Calculations on monoclinic HfCa3Si2O9 (#14) with DFT-r2SCAN yield an electron band mass of 0.68 mₑ.